Simulation summary

With PBEsol, we obtain for polar o-HfO2 with 12.5% of the cations replaced by Er and 3.12% of the O sites left vacant as compensation (no applied stress, Hf28Er4O62 quasirandom supercell (one configuration), homogeneous reversal via polar-spacer layer interchange) (remark: the same calculation in r2SCAN+rVV10 missed its lab check; real films switch at far lower fields) an Ec,int from the path's maximum slope, forward direction of 8.8 MV/cm and an intrinsic coercive field for backward switching, from the steepest slope of the energy path of 3.5 MV/cm.
Calculations on a complex of boron incorporated on the carbon sublattice and an interstitial hydrogen atom in 4H-SiC (4H polytype, charge -1, spin 1/2, on the quasi-cubic site of C, about Cs symmetry, nucleus: B with 1 H at 1.31 Å and 4 Si at 1.93 to 1.99 Å, part of the defect, 1.31 Å from the atom with the most spin) with HSE06 (remark: this charge is never the stable one) yield a boron-11 quadrupole coupling constant (QCC) of 1.13 MHz, an EFG asymmetry (Vxx − Vyy)/Vzz of 0.53, a net spin within the atom's Voronoi cell of 0.082 electrons, a s-projected spin magnetization within the atom's PAW sphere of 0.005 electrons and a p-projected spin magnetization within the atom's PAW sphere of 0.017 electrons.
With r2SCAN with HSE06 band edges, we obtain for Hf on In's site in wurtzite InN (P63mc) (with the pure elements as reservoirs) (remark: an unsure finite-size correction; not checked against measurements) a formation energy (EF = Eg/2) of -5.07 eV and a thermodynamically stable charge state at EF = E_VBM + Eg/2 of 1 e.
With r2SCAN+rVV10, we obtain for polar orthorhombic (Pca21) ZrO2 with Sc on 6.25% of the cation sites, compensating vacancies on 1.56% of the O sites and uncompensated vacancies on 1.56% of the O sites (stress-free, one quasi-random Zr30Sc2O62 cell, uniform polarization reversal through the tetragonal structure) a transition-state volume per cation of 33.83 Å^3 and a theoretical energy band gap (at the transition state) of 1.54 eV.
With PBEsol ΔSCF on r2SCAN+rVV10 geometries, we obtain for a Ru atom (bonded to 10 C, and to Al of the surface) of intact adsorbed Ru(EtCp)2 on bare alpha-Al2O3 (0001) (0.73 nm⁻² coverage) (remark: not checked against measurements; less sure for a transition metal in a compound) a core-level Ru 3d5/2 binding-energy shift (relative to Ru bonded to 10 C in gaseous Ru(EtCp)2) of 0.63 eV.
Calculations on an O vacancy with added NH near the interface of amorphous HfO2 on amorphous In3GaZn2O8 (0.5 Å into the amorphous In3GaZn2O8 from interface 1) with r2SCAN (remark: one site in one model; a lower structure may be missing; not checked against measurements) yield a passivation energy relative to N2 and H2 molecular reservoirs (negative = exothermic), EF at midgap of amorphous In3GaZn2O8 of -0.63 eV and a passivation energy by reaction with NH3 and release of H2, negative if exothermic, Fermi level at midgap of amorphous In3GaZn2O8 of 0.36 eV.
With harmonic transition-state theory on RPBE//rev-vdW-DF2, we obtain for the reaction Mo(NH)Cl* → Mo(NH)* + Cl* on Mo/N-terminated β-Mo2N(001) a log10 of the forward rate constant in s⁻¹ at 200 °C of 0.2, a log10 of the forward rate constant in s⁻¹ at 300 °C of 2.3 and a log10 of the forward rate constant in s⁻¹ at 400 °C of 3.8.
With LAK on r2SCAN geometries, we obtain for the P6₃mc phase of GaN with 2.08% of its nitrogen atoms replaced by oxygen (9.2×10²⁰ cm⁻³) (periodic neutral impurities, r2SCAN lattice of the undoped host, spin-orbit coupling neglected) (remark: not checked against measurements) an rms electron–defect scattering matrix element of the dopant multiplied by supercell volume Ω, for q = 0.61 Å⁻¹ at 1.21 eV from the conduction band edge of 120 eV Å³.
With r2SCAN+rVV10, we obtain for the reaction O-H* + MoO2Cl2 → O-MoO2Cl* + HCl at a full inhibitor layer of (dimethylamino)trimethylsilane (bound by SiMe3(NMe2) + H* → SiC3H9* + C2H7N; 2.8 per nm²) on OH-terminated amorphous SiO2 (4.1 OH nm⁻²) (simulation cell cross-section 1.45 nm²) (remark: not checked against measurements; one patch of a glass that a learned potential made; the slab has a lower form) a transition-state level, with the zero of energy at the separated reactants of 0.72 eV, a ΔE‡ (from the adsorbed state) of 1.16 eV, a final-state energy with products adsorbed, relative to reactants at infinite separation of 0.08 eV and a ΔE, separated reactants → separated products of 0.28 eV.
Calculations on an interfacial Si dangling bond (O₂Si back-bonds) at the Si(111)/SiO2 interface (1.4 Å into the amorphous SiO2 from interface 1, total charge 0, reaction: Si• + H2 → Si-H + H) with r2SCAN (remark: one path at one site in one model; the released atom ends up bonded, not free; an end point may not be fully relaxed; more than one step, with one saddle converged; the same calculation in HSE06 missed its lab check) yield an ETS − EIS of 0.52 eV.
Calculations on phosphorus on a copper site at a coherent twin boundary (CTB) on (111) in Cu (Fm-3m) with r2SCAN (remark: not checked against measurements) yield a segregation energy at the site closest to the fault plane (negative = bound) of -0.083 eV.
Calculations on Ge (Fd-3m) with B on 0.781% of the Ge sites (3.4×10²⁰ cm⁻³) (periodic array of neutral dopants, at the undoped r2SCAN lattice, no spin-orbit coupling, conduction band edge taken at L) with TASK on r2SCAN geometries (remark: the same calculation in HSE06 missed its lab check) yield a doping-induced increase in optical bandgap of 0.427 eV, an optical m* for p-type carriers of 0.251 mₑ and an unscreened plasma frequency of 1.37 eV.